Ta₄AlSi(100) surface [I422, no. 97], 9.3 Å slab by LDA (remark: doubtful: it includes the strain energy of another functional's geometry) -> surface energy per unit area 3.22 J m⁻²
LaPdBi₂ [C2/m, no. 12], neutral Laᵢ, relative to the pure elements, supercell of 32 atoms by r2SCAN -> defect formation enthalpy ΔHf -0.01 eV
NbTi₂Si₃C₆ [P3m1, no. 156], neutral V_Si (site 2 of 3), 48 atoms per supercell by r2SCAN -> density of states within about 0.4 eV of the Fermi energy 0.125 states/eV per atom
hexagonal Mg₃BN₃, Mn_Mg (3-fold site), 1 out of 24 by r2SCAN -> M_tot per cell 5 Bohr magnetons, highest spin magnetic moment among all atomic sites 4.035 Bohr magnetons